rhombohedral SnS₂ (tin(IV) sulfide) (space group No. 166) was studied in r2SCAN + SOC, where its valence-band spin splitting equals 0.00 meV, its VB spin-splitting coefficient α equals 0.00 eV Å, its spin-splitting energy ΔE (CB) equals 0.00 meV and its conduction band spin splitting parameter αc equals 0.00 eV Å.
Within r2SCAN + SOC, triclinic C₂₃H₄₀N₂O₅ (space group No. 1) is found to have a valence-band spin splitting of 0.00 meV and a spin-splitting energy ΔE (CB) of 0.00 meV.
monoclinic Mg₃Te₂Se (space group No. 9) was studied in r2SCAN + SOC, where its valence-band spin splitting equals 0.00 meV and its spin-splitting energy ΔE (CB) equals 0.00 meV.
monoclinic GeN₂I₂ (space group No. 12) was studied in r2SCAN + SOC, where its valence-band spin splitting equals 0.00 meV, its VB spin-splitting coefficient α equals 0.00 eV Å, its spin-splitting energy ΔE (CB) equals 0.00 meV and its conduction band spin splitting parameter αc equals 0.00 eV Å.
rhombohedral V₂Fe₃Ge₂ (space group No. 160) was studied in r2SCAN + SOC, where its valence-band spin splitting equals 10 meV, its VB spin-splitting coefficient α equals 0.19 eV Å and its spin-splitting energy ΔE (CB) equals 0.00 meV.
Within r2SCAN + SOC, CsLa2CuSeS3 (space group Cmcm) is found to have a valence-band spin splitting of 0.00 meV, a VB spin-splitting coefficient α of 0.00 eV Å, a spin-splitting energy ΔE (CB) of 0.00 meV and a conduction band spin splitting parameter αc of 0.00 eV Å.
Rb2Sr2WO6 (space group C2/m) was studied in r2SCAN + SOC, where its valence-band spin splitting equals 0.00 meV, its VB spin-splitting coefficient α equals 0.00 eV Å, its spin-splitting energy ΔE (CB) equals 0.00 meV and its conduction band spin splitting parameter αc equals 0.00 eV Å.
rhombohedral SrAl₂As₂ (space group No. 166) was studied in r2SCAN + SOC, where its valence-band spin splitting equals 0.00 meV, its VB spin-splitting coefficient α equals 0.00 eV Å, its spin-splitting energy ΔE (CB) equals 0.00 meV and its conduction band spin splitting parameter αc equals 0.00 eV Å.
tetragonal RbK₂OI (space group No. 123) was studied in r2SCAN + SOC, where its valence-band spin splitting equals 0.00 meV, its VB spin-splitting coefficient α equals 0.00 eV Å, its spin-splitting energy ΔE (CB) equals 0.00 meV and its conduction band spin splitting parameter αc equals 0.00 eV Å.
rhombohedral Ba₂NCl (space group No. 160) was studied in r2SCAN + SOC, where its valence-band spin splitting equals 20 meV, its VB spin-splitting coefficient α equals 0.10 eV Å and its spin-splitting energy ΔE (CB) equals 0.00 meV.
hexagonal SrCaS₂ (space group No. 194) was studied in r2SCAN + SOC, where its valence-band spin splitting equals 0.00 meV, its VB spin-splitting coefficient α equals 0.00 eV Å, its spin-splitting energy ΔE (CB) equals 0.00 meV and its conduction band spin splitting parameter αc equals 0.00 eV Å.
monoclinic Na₂ZnB₂O₅ (space group No. 15) was studied in r2SCAN + SOC, where its valence-band spin splitting equals 0.00 meV, its VB spin-splitting coefficient α equals 0.00 eV Å, its spin-splitting energy ΔE (CB) equals 0.00 meV and its conduction band spin splitting parameter αc equals 0.00 eV Å.
Within r2SCAN + SOC, monoclinic AlTeBr (space group No. 12) is found to have a valence-band spin splitting of 0.00 meV, a VB spin-splitting coefficient α of 0.00 eV Å, a spin-splitting energy ΔE (CB) of 0.00 meV and a conduction band spin splitting parameter αc of 0.00 eV Å.
Rb2CePd3S6 (space group Fmmm) was studied in r2SCAN + SOC, where its valence-band spin splitting equals 0.00 meV, its VB spin-splitting coefficient α equals 0.00 eV Å, its spin-splitting energy ΔE (CB) equals 0.00 meV and its conduction band spin splitting parameter αc equals 0.00 eV Å.
cubic Y₂Pt₂S₇ (space group No. 227) was studied in r2SCAN + SOC, where its valence-band spin splitting equals 0.00 meV, its VB spin-splitting coefficient α equals 0.00 eV Å, its spin-splitting energy ΔE (CB) equals 0.00 meV and its conduction band spin splitting parameter αc equals 0.00 eV Å.
Within r2SCAN + SOC, orthorhombic indium molybdate is found to have a valence-band spin splitting of 0.00 meV, a VB spin-splitting coefficient α of 0.00 eV Å, a spin-splitting energy ΔE (CB) of 0.00 meV and a conduction band spin splitting parameter αc of 0.00 eV Å.